{"compound": "gaseous Fe(CO)2", "system": "name: dicarbonyliron", "method": "r²SCAN-D4//ωB97X-D3(BJ)", "adiabatic IP [eV]": 6.64}